Calculated properties

Ti6P2O [C2/m]
functional: PBEsol+DMFT
largest long-lived d-shell local moment in the paramagnetic state: 0.165 μB
maximum short-time (τ = 0) d-shell moment: 1.656 μB
quasiparticle mass enhancement: 1.232

TiSi2C3 [P3m1, #156]
functional: PBEsol+DMFT
largest long-lived d-shell local moment in the paramagnetic state: 0.031 μB
maximum short-time (τ = 0) d-shell moment: 1.464 μB

Mo3VS4Te4 [Imm2, #44]
functional: PBEsol+DMFT
largest long-lived d-shell local moment in the paramagnetic state: 0.397 μB
maximum short-time (τ = 0) d-shell moment: 1.890 μB

Mg2Sc2Co [I4/mmm], (001) surface, 10.0 Å film
functional: PBEsol+DMFT
largest long-lived d-shell local moment in the paramagnetic state: 0.431 μB
maximum short-time (τ = 0) d-shell moment: 1.475 μB
quasiparticle mass enhancement: 1.485

niobium gallium carbide MAX phase [P63/mmc, #194]
functional: PBEsol+DMFT
largest long-lived d-shell local moment in the paramagnetic state: 0.032 μB
maximum short-time (τ = 0) d-shell moment: 1.695 μB

Han purple (BaCuSi2O6) [I4/mmm, #139], point defect V_Si[0], calculated in a cell of 40 atoms
functional: PBEsol+DMFT
largest long-lived d-shell local moment in the paramagnetic state: 0.002 μB
maximum short-time (τ = 0) d-shell moment: 0.159 μB

antiperovskite Ti3InN, point defect Ge_In, x_Ge = 25%
functional: PBEsol+DMFT
largest long-lived d-shell local moment in the paramagnetic state: 0.203 μB
maximum short-time (τ = 0) d-shell moment: 1.618 μB

ZnCu3S4 [P-43m, #215]
functional: PBEsol+DMFT
largest long-lived d-shell local moment in the paramagnetic state: 0.036 μB
maximum short-time (τ = 0) d-shell moment: 0.540 μB
quasiparticle mass enhancement: 1.036

Na2MnTeO6 [R3]
functional: PBEsol+DMFT
largest long-lived d-shell local moment in the paramagnetic state: 2.979 μB
maximum short-time (τ = 0) d-shell moment: 3.181 μB

Ru2CoNi(11-20) surface [P-6m2, #187], film 6.5 angstroms in thickness
functional: PBEsol+DMFT
largest long-lived d-shell local moment in the paramagnetic state: 1.100 μB
maximum short-time (τ = 0) d-shell moment: 1.744 μB
quasiparticle mass enhancement: 1.931

SrVCoP2(100) surface [I-4m2, #119], film 5.7 angstroms in thickness
functional: PBEsol+DMFT
largest long-lived d-shell local moment in the paramagnetic state: 2.205 μB
maximum short-time (τ = 0) d-shell moment: 2.705 μB

Mn3Ga [P63/mmc]
functional: PBEsol+DMFT
remark: not the ground state
largest long-lived d-shell local moment in the paramagnetic state: 1.464 μB
maximum short-time (τ = 0) d-shell moment: 2.411 μB
quasiparticle mass enhancement: 3.342

Co2Ni3(110) surface [I4/mmm, #139], film 6.9 angstroms in thickness
functional: PBEsol+DMFT
largest long-lived d-shell local moment in the paramagnetic state: 1.639 μB
maximum short-time (τ = 0) d-shell moment: 1.872 μB

MoAl2 [Cmcm]
functional: PBEsol+DMFT
largest long-lived d-shell local moment in the paramagnetic state: 0.063 μB
maximum short-time (τ = 0) d-shell moment: 1.688 μB
quasiparticle mass enhancement: 1.113

La4CuO7 [C2/m, #12]
functional: PBEsol+DMFT
largest long-lived d-shell local moment in the paramagnetic state: 0.097 μB
maximum short-time (τ = 0) d-shell moment: 0.745 μB

Fe13Co2Pt [P4/mmm, #123], point defect Ni_Fe (site 4 of 4), x_Ni = 7.69%
functional: PBEsol+DMFT
largest long-lived d-shell local moment in the paramagnetic state: 2.290 μB
maximum short-time (τ = 0) d-shell moment: 2.612 μB